Ge4Si5C3 (space group P3m1), -0.8% biaxial strain in the (0001) plane / GFN1-xTB (tight binding) / average DOS within approximately ±0.4 eV of the Fermi level: 0.141 states/eV per atom / strain-induced change in total energy: 1.343 meV/atom / average in-plane normal stress (+ tensile, − compressive): -1.468 GPa